Formula & Space group & System & Functional & Bulk modulus [GPa] \\
\hline
Mg5S3Te2 & Immm & - & PBEsol & 63 \\
FeCo2Al3 & I4/mmm & - & EAM (force field) & 128 \\
Cd$_2$AgMgTe$_4$ & #40 & lattice parameters set to MgAgZn$_2$Te$_4$ values & PET-MAD-S 1.6 (machine-learned potential) & 61 \\
TiCaSrO$_4$ & #63 & - & r2SCAN & 147 \\
Mo$_2$W$_6$Cr$_3$ & #12 & - & PET-OMat-S (machine-learned potential) & 261 \\
ordered Cs$_{0.25}$Rb$_{0.75}$GdTe$_2$ & #166 & - & HSE12 & 28 \\
ordered Hg$_{0.5}$Zn$_{0.5}$S & #186 & - & LDA & 73 \\
CaInI3 & R3m & - & PET-OMAD-S (machine-learned potential) & 13 \\
ordered Zn$_{0.2}$Hg$_{0.8}$Se$_{0.2}$Te$_{0.8}$ & #44 & - & Stillinger-Weber (force field) & 46 \\
SrTeSe$_2$ & #99 & - & PET-OMat-S (machine-learned potential) & 38 \\
GaSc$_2$YN$_4$ & #1 & P1 configuration, 54% heteroatomic pairs & MACE-MPA-0 (machine-learned potential) & 156 \\
CaNiO & P42/mmc & on the lattice of CaNiN & r2SCAN & 107 \\